DFT results

Compound, Symmetry, Case, Method, Remark, Density of states within about 0.4 eV of the Fermi level [states/eV per atom]
Ta2PdS3Se3, -, "bismuth substituting for selenium (site 1 of 3) in a sheet, site fraction 1/9", DFT (PBE), -, 0.220
hafnium zirconium carbide (HfZrC2), R-3m, "neutral oxygen in an interstitial position, 28-atom simulation cell", DFT (PBEsol), -, 0.169
Ti2HfCN2, I4/mmm, "neutral Hf-on-Ti antisite, 30-atom cell", SCAN, -, 0.334
Ir3Al intermetallic, Pm-3m, "neutral aluminum-on-iridium antisite defect, 32-atom simulation cell", rev-vdW-DF2, -, 0.930
SiSn, R3m, "bismuth substituting for tin (next to 4 Sn), site fraction 1/16", DFT (PBE), -, 0.183
AuAg intermetallic, R-3m, "neutral silver vacancy defect, 32-atom simulation cell", DFT (PBE), -, 0.280
cubic perovskite potassium bismuthate, Pm-3m, -, r2SCAN meta-GGA, doubtful, 0.223
Si7C, Amm2, "neutral oxygen in an interstitial position, 32-atom simulation cell", PW91, -, 0.090